DFT results

With PBEsol, we obtain for the band of the Mo-C stretch of C bonded to Mo and O (one mode per cell) at the reacting site after the step Mo(CO)6 → Mo(CO)5* + CO on hydroxylated (101) face of α-cristobalite SiO2 with 4.9 OH nm⁻² present as single silanols (1.6 nm² cell) (remark: the product may have lower forms) a mean internuclear distance r of the bonds taking part in the stretch of 1.955 angstrom.